anatase titanium dioxide, nickel on the titanium site, charge +1, spin 1/2, about Cs symmetry, nucleus: Ti with 6 O at 1.87 to 2.39 Å, 2.39 Å from the atom with the most spin by PBEsol on HSE06 geometries (remark: hardly checked against measurements for such a metal; a lower, rearranged state exists) => isotropic ⁴⁷Ti hyperfine coupling a 1.31 MHz, axial ⁴⁷Ti hyperfine coupling b (A∥ = a + 2b) 0.06 MHz
monoclinic hafnium oxide, titanium on the hafnium site neighboring silicon on the hafnium site, charge +1, spin 1/2, about C1 symmetry, nucleus: Ti with 6 O at 1.81 to 2.28 Å, part of the defect, 3.16 Å from the atom with the most spin by PBEsol on HSE06 geometries (remark: transition-metal guests' couplings missed their lab check; a lower, rearranged state exists) => isotropic ⁴⁷Ti hyperfine coupling a 0.10 MHz, axial ⁴⁷Ti hyperfine coupling b (A∥ = a + 2b) -0.10 MHz
aluminum nitride (AlN), titanium on the aluminum site, charge -1, spin 1, about C3v symmetry, nucleus: Ti with 4 N at 2.07 to 2.22 Å, part of the defect and with the most spin by PBEsol on HSE06 geometries (remark: transition-metal guests' couplings missed their lab check; much of the isotropic part may be the PAW potential's error; the orbital term is left out, and may be large) => isotropic ⁴⁷Ti hyperfine coupling a 22.9 MHz
antiferrodistortive strontium titanate, nickel on the titanium site, charge -1, spin 1/2, about C1 symmetry, nucleus: Ti with 6 O at 1.89 to 2.04 Å, 3.89 Å from the atom with the most spin by DD-PBE0 on HSE06 geometries (remark: hardly checked against measurements for such a metal; some of the distortion may be the host's own) => isotropic ⁴⁷Ti hyperfine coupling a -0.92 MHz, axial ⁴⁷Ti hyperfine coupling b (A∥ = a + 2b) 0.09 MHz
monoclinic ZrO2 (P21/c), N on O's site next to Ti on Zr's site, charge 0, spin 1/2, on the O site with 3 Zr at a mean 2.09 Å, about C1 symmetry, nucleus: Ti with 6 O at 1.86 to 2.35 Å and 1 N at 1.96 Å, part of the defect, 1.96 Å from the atom with the most spin by DD-PBE0 on HSE06 geometries (remark: transition-metal guests' couplings missed their lab check; this charge is never the stable one; much of the isotropic part may be the PAW potential's error; the orbital term is left out, and may be large) => isotropic ⁴⁷Ti hyperfine coupling a 4.11 MHz